{"formula": "the aqueous equilibrium [Co(H2O)6]²⁺ + C2H2N3⁻ ⇌ [Co(C2H2N3)(H2O)5]⁺ + H2O", "case": "ligand, in any protonation state: 1,2,3-triazole", "xc": "ωB97M-V/SMD//B3LYP-D4 with 12 explicit outer waters", "remark": "this method missed its lab check; the method's mean absolute error on like measurements is 1.8 log units", "decadic logarithm of the complexation constant at 25 °C": 6.3, "standard Gibbs free energy of reaction at 25 °C [kJ mol⁻¹]": -35.7}
{"formula": "gas-phase negative ion formation via e⁻ + CF₃OCF₃ → CF₃OCF₂ + F⁻", "case": "parent molecule: bis(trifluoromethyl) ether", "xc": "PBE0-D3(BJ)//ωB97X-D3(BJ)", "remark": "not checked against measurements", "reaction threshold energy from thermochemistry at 0 K [eV]": 2.00}
{"formula": "clean Ru(0001)", "case": "C atom (bonded to H, 2 C and Hf; one of 5 alike) of intact adsorbed HfCp(NMe2)3, adsorbate coverage of 0.99 per nm²", "xc": "RPBE ΔSCF on r2SCAN+rVV10 geometries", "remark": "its lab check passed, but had no case like this; the hole is probably overscreened in this small cell; a charge-transfer final state, so the main line may lie higher", "C 1s core-level binding energy relative to EF (calibrated against one experimental peak) [eV]": 285.13}
{"formula": "breakup of free Ru(C₄H₆)(CO)⁺ into the CO⁺ fragment ion and its neutral partner Ru(C₄H₆)", "case": "ligand: butadiene", "xc": "ωB97M-V//ωB97X-D3(BJ)", "remark": "not checked against measurements", "dissociation energy at 0 K [eV]": 9.37}
{"formula": "a-GaZnO (Ga:Zn = 1:1)", "case": "Ga atom (bonded to 4 O; 3.15 Å from the defect) at interstitial H (charge +1; as a hydroxyl; nearest metals Ga at 2.4 Å, Ga at 2.4 Å, Ga at 2.9 Å, Ga at 3.1 Å and Ga at 3.7 Å)", "xc": "DFT-r2SCAN", "remark": "such values missed their lab check; a learned potential made the glass", "quadrupole interaction constant C_Q of the ⁷¹Ga nucleus [MHz]": -13.7, "EFG asymmetry parameter η": 0.55}
{"formula": "a Si dangling bond (backed by three O) near the interface of SiO2 on Si(001) (model 2)", "case": "2.6 Å into the amorphous SiO2 from interface 1, total charge 0, reaction: Si• + H2 → Si-H + H", "xc": "DFT-r2SCAN", "remark": "one path at one site in one model; the reactants have a lower arrangement; the products have a lower arrangement; only H's modes are counted; the same calculation in HSE06 missed its lab check", "ΔZPE of the forward barrier for H [eV]": -0.121, "ZPE correction to the forward barrier (D) [eV]": -0.086, "ΔE_ZPE,rev (H) [eV]": -0.044, "zero-point shift of the backward barrier, ²H [eV]": -0.031, "change in reaction energy due to zero-point energy, for hydrogen [eV]": -0.078, "zero-point vibrational energy (ZPVE) correction to the energy of reaction, deuterium case [eV]": -0.055}
{"formula": "tetragonal (P42/nmc) Hf₀.₅Zr₀.₅O₂ co-doped with Al on 6.25% and Ce on 3.12% of the cation sites, with compensating vacancies on 1.56% of the O sites", "case": "stress-free, Zr₁₅Hf₁₄Al₂CeO₆₃ SQS supercell, one configuration", "xc": "DFT-PBEsol", "remark": "the same calculation in r2SCAN+rVV10 missed its lab check; the tetragonal cell is distorted, and is tetragonal only on average", "ΔE relative to the polar Pca2_1 phase [meV per formula unit]": -14.8}
{"formula": "isolated neutral Zn–Os atom pair", "case": "collision: head-on, energy: CM frame, electronic state: lowest found", "xc": "scalar-relativistic PBE0", "remark": "not checked against measurements; lacks spin-orbit coupling, which matters here", "minimum interatomic separation R_min in a collision at 1 eV [Å]": 1.990, "minimum interatomic separation R_min in a collision at 3 eV [Å]": 1.852, "minimum interatomic separation R_min in a collision at 10 eV [Å]": 1.622, "minimum interatomic separation R_min in a collision at 30 eV [Å]": 1.378, "minimum interatomic separation R_min in a collision at 100 eV [Å]": 1.105}
{"formula": "a-InGaO (In:Ga = 1:2)", "case": "In atom (with a share of the trapped electrons; neighbours O at 2.21, 2.32 and 2.37 Å; H at 2.26 Å; nearest metal Ga at 3.14 Å; 2.02 Å from the defect) at an O vacancy holding one H (charge -1; as H on metal; the missing O was bonded to 1 In and 3 Ga; nearest metals In at 2.0 Å, Ga at 2.1 Å, Ga at 2.2 Å, Ga at 2.4 Å and Ga at 3.2 Å)", "xc": "DFT-r2SCAN", "remark": "a learned potential made the glass; metals trap two of the electrons, and in HSE06 such forms are almost never as stable as charge +1", "change in atomic-sphere s occupancy Δns (same atom, with the defect minus without)": 0.32}
{"formula": "bare Mo(110) surface versus the β-Si₃N₄(0001) surface with 6.0 OH per nm² and 6.0 NH per nm²", "case": "initial uptake of tricarbonyl(cycloheptatriene)molybdenum with no inhibitor, p_precursor = 10 Pa", "xc": "transition-state theory on r2SCAN+rVV10 (no better than guessing on published processes)", "remark": "this method missed its lab check on sticking probabilities; first steps on ideal surfaces, not a film's selectivity; the limits are for a further step that takes 1 s or no time; the slab has a lower form; this approach missed its lab check on selectivity; uptake on Mo(110) may be too high; uptake on hydroxylated Si3N4 may be too high", "lower limit of lg of the ratio of uptake rates, Mo(110) over hydroxylated Si₃N₄, at 150 °C": 11.8, "lower limit of lg of the ratio of uptake rates, Mo(110) over hydroxylated Si₃N₄, at 250 °C": 10.8, "lower limit of lg of the ratio of uptake rates, Mo(110) over hydroxylated Si₃N₄, at 350 °C": 10.1, "upper limit of log10 of the uptake rate on Mo(110) over that on hydroxylated Si₃N₄ at 150 °C": 13.1, "upper limit of log10 of the uptake rate on Mo(110) over that on hydroxylated Si₃N₄ at 250 °C": 12.6, "upper limit of log10 of the uptake rate on Mo(110) over that on hydroxylated Si₃N₄ at 350 °C": 11.5}
{"formula": "amorphous SiO₂ surface with an OH density of 4.1 nm⁻²", "case": "reaction O-[C3H9Si]* + AlMe2(OiPr) → O-AlMe(OiPr)* + [C3H9Si]Me (AlMe2(OiPr) = isopropoxodimethylaluminium) at a full inhibitor layer of (dimethylamino)trimethylsilane (bound by SiMe3(NMe2) + H* → SiC3H9* + C2H7N; 2.8 per nm²), less one molecule per cell,, in-plane cell area 1.45 nm²", "xc": "optB88-vdW//r2SCAN+rVV10", "remark": "not checked against measurements; one patch of a glass that a learned potential made; the slab has a lower form", "ETS relative to the separated reactants [eV]": 0.49, "activation barrier from the adsorbed state [eV]": 1.67, "ΔEr for forming the adsorbed products from the non-interacting reactants [eV]": -1.41, "ΔEr for non-interacting reactants going to non-interacting products [eV]": -1.27}
{"formula": "Si", "sg": "Fd3̄m", "case": "ordered alloy formed by replacing 1 out of every 16 Si atoms with Ge, charge-neutral Si₁₅Ge cell with F4̄3m symmetry, under [111] uniaxial tensile stress, remaining stresses zero", "xc": "DFT-r2SCAN", "transverse strain ε⊥ orthogonal to [11̄0] and the load under an applied tensile strain of 1% [%]": -0.2, "transverse strain ε⊥ orthogonal to [11̄0] and the load under an applied tensile strain of 2.5% [%]": -0.4, "transverse strain ε⊥ orthogonal to [11̄0] and the load under an applied tensile strain of 5% [%]": -0.7, "transverse strain ε⊥ orthogonal to [11̄0] and the load under an applied tensile strain of 7.5% [%]": -1.0, "transverse strain ε⊥ orthogonal to [11̄0] and the load under an applied tensile strain of 10% [%]": -1.2, "transverse strain ε⊥ orthogonal to [11̄0] and the load under an applied tensile strain of 12.5% [%]": -1.4}